GaAl₂P₃O₁₂ [C2]; SevenNet-0 (machine-learned potential); enthalpy of mixing ΔH_mix from the P3121 end members GaPO₄ and AlPO₄ 0.438 meV/atom